crystal & symmetry & case & functional & result \\
\hline
GaAl2N3 & I4/mmm & - & DFT-LDA & atomic volume 8.5 Å^3/atom \\
CsCl-type PdCa & Pm-3m & - & SCAN & atomic volume 21.3 Å^3/atom \\
NiSi3P4 & I-42m & +2% biaxial strain in the (001) plane & HSE & calculated lowest direct bandgap 0.935 eV \\
Cs2IBr & P4/mmm & - & GGA-PBEsol & atomic volume 42.4 Å^3/atom \\
rocksalt calcium monosulfide & - & +2.4% uniaxial strain along [001], other dimensions held & GLLB-SC & harmonic mean of the directional hole effective masses 0.606 m_e \\
Zn$_{2}$SrSb$_{2}$ & P$\bar{3}$m1 & +3% biaxial strain in the (0001) plane & r²SCAN & strain component in the direction normal to (0001) -2.058 % \\
KLaS$_{2}$ (potassium lanthanum sulfide) & R$\bar{3}$m & - & GGA-PBEsol & isotropic shear modulus μ (Hill approximation) 23.89 GPa; E$_{VRH}$ 59.89 GPa; elastic stiffness constant C$_{11}$ 84.67 GPa; elastic stiffness constant C$_{12}$ 26.12 GPa; elastic stiffness constant C$_{13}$ 23.42 GPa \\
purple plague (gold dialuminide) & - & - & revPBE & DOS near E$_{F}$ (about ±0.2 eV) 0.301 states/eV per atom; average band velocity magnitude at E$_{F}$ 10.93 10⁵ m/s \\